According to r2SCAN, C4CoNb3 (#221) (remark: doubtful: the cell and its end members may not have kept one structure) has an alloy formation enthalpy from the Fm-3m parent compounds NbC and CoC of 60.60 meV per atom.